Q: What does BEEF-vdW on rev-vdW-DF2 geometries give for an ordered monolayer of the carboxylic acid C13H10O2 (R-COOH → RCOO* + ½ H2, R = biphenyl-4-yl) on clean nickel (111) surface (remark: not checked against measurements; a small difference, which magnifies errors)?
A: The reaction energy per added molecule (on going from 3.21 to 3.85 per nm², negative if favourable) is -1.7 eV and the reaction energy per added molecule (on going from 3.85 to 4.81 per nm², negative if favourable) is -0.5 eV.

Q: What does HSE06 on r2SCAN geometries give for Be on Al's site at the threading mixed (a+c) dislocation in AlN in P63mc (Burgers vector 1/3⟨11-23⟩, line along [0001], glide plane (1-100), lowest core structure found, one defect per 10.0 Å of line) (remark: the same calculation in r2SCAN missed its lab check in Si; may not be converged with the cell's size)?
A: The binding energy to the dislocation (positive if they attract, charge -1) is 2.08 eV and the binding energy to the dislocation (positive if they attract, charge 0) is 2.71 eV.